Compound	System	Method	Remark	Result
thermal ALD of Ru on Ru(0001) from RuOF4, then NH3	doses: 10 Pa for 2 s then 100 Pa for 10 s, with 5 s purges	a mean-field microkinetic model on rev-vdW-DF2 (worse than guessing on published processes)	this model missed its lab check; whether it grows is reversed if a metal atom can join or leave the film with one halogen; no growth of Ru, with solid RuO2 favoured; that may be false, as this functional puts deposition too far uphill; not yet steady; the outcome rests on a by-product's vapour pressure, which is very unsure	net per-cycle Ru growth at 100 °C 0.00 atoms/nm²
thermal ALD of RuSi on Ru/Si-terminated CsCl-type RuSi(110) from Ru(Me-amd)2(CO)2, then SiH2Cl2	doses: 10 Pa for 2 s then 100 Pa for 10 s, with 5 s purges, Me-amd: N,N'-dimethylacetamidinate	a mean-field microkinetic model on r2SCAN+rVV10//rev-vdW-DF2 (worse than guessing on published processes)	this model missed its lab check; growth from the precursor alone may be false; the model has no sink for the precursor's carbon, so any that stays limits growth; some by-products' volatility is assumed; saturation is unsure, as dense layers rebuild the surface; no growth of RuSi, with solid Si3N4 favoured; that may be false, as this functional puts deposition too far uphill; not yet steady	net per-cycle Ru growth at 200 °C 0.012 atoms/nm²; net per-cycle Si growth at 200 °C 0.018 atoms/nm²